With r2SCAN, we obtain for the (10-10) surface plane of Mg3Y2Cu in P6_3/mmc (10.2 Å thick layer) an electronic density of states near the Fermi level (within about 0.2 eV) of 0.838 states/eV per atom.

With DSH, we obtain for chromium incorporated on the tantalum sublattice in Ba2LaTaO6 in R-3 (1-in-4 replacement) (remark: doubtful) a computed widest gap in the density of states around EF of 2.906 eV.

With PET-OMat-S (machine-learned potential), we obtain for Ru2Rh2Co3 in R3m an E_f of 0.1 eV atom⁻¹.

Calculations on Ba3Fe2SnO9 in P-3m1 with PBEsol yield a G_VRH of 91.07 GPa, a modulus of elasticity (Hill average) of 228.3 GPa, a C11 of 284.7 GPa, a C12 of 94.85 GPa, a C13 of 83.69 GPa and a C33 of 294.3 GPa.

With r2SCAN, we obtain for the (100) surface plane of ZrNbN in P4/nmm (9.9 Å thick layer) a specific surface energy of 2.3 J m-2.

With r2SCAN, we obtain for neutral antisite zinc on the gallium sublattice in RhZn2Ga in P6_3/mmc (periodic cell with 32 atoms) an electronic density of states near the Fermi level (within about 0.4 eV) of 0.428 states/eV per atom.

With rMGGAC, we obtain for neutral antisite iridium on the aluminum sublattice in TaIrAl in P-62m (periodic cell with 27 atoms) an electronic density of states near the Fermi level (within about 0.4 eV) of 0.373 states/eV per atom.

Calculations on the (0001) surface plane of hexagonal LaH3O3 in P6_3/m (7.6 Å thick layer) with HISS yield a computed band gap of 6.4 eV.